Computed values

According to DFT-r2SCAN, Cu5Ge2 in Cmcm has an imaginary dielectric function ε2 (interband only) at 3 eV of 9.7 and an imaginary dielectric function ε2 (interband only) at 5 eV of 7.7.
At the r2SCAN+U level, Sr2Ca2CuCo3O12 in Pm shows a Fermi-level density of states of 0.21 per eV per atom.
At the DFT-HSE06 level, Ni6O7 in P-1 shows a largest magnitude of the magnetisation integrated over one Ni-centred atomic sphere of 1.68 Bohr magnetons and a largest magnitude of the magnetisation integrated over one O-centred atomic sphere of 0.15 Bohr magnetons.
At the DFT-r2SCAN level, PuGa in Immm shows a CIE L* of 79, a CIELAB red-green coordinate a* of 2, a yellowness (b*) of 4 and a C*ab of 4.
At the DFT-r2SCAN level, TaV2Co5 in I4/mmm shows a formation energy of -0.08 eV atom⁻¹.
At the r2SCAN+rVV10 level, KScTeSe in R3m shows an average volume of potassium atoms by Bader partitioning of 21.4 Å^3, an average volume of scandium atoms by Bader partitioning of 11.5 Å^3, an average volume of tellurium atoms by Bader partitioning of 44.1 Å^3 and an average volume of selenium atoms by Bader partitioning of 37.7 Å^3.
According to DFT-r2SCAN, U3Np2PuN6 in C2/m has an average volume of uranium atoms by Bader partitioning of 17.5 Å^3, an average volume of neptunium atoms by Bader partitioning of 18.3 Å^3, an average volume of plutonium atoms by Bader partitioning of 18.4 Å^3 and an average volume of nitrogen atoms by Bader partitioning of 11.9 Å^3.
At the DFT-r2SCAN level, YCoPd2Ga4 in R-3m shows an elastic constant C11 of 207 GPa, an elastic constant C12 of 105 GPa, an elastic constant C13 of 67.3 GPa, an elastic constant C33 of 148 GPa, an elastic constant C44 of 48.4 GPa and an elastic constant C14 of -27.9 GPa.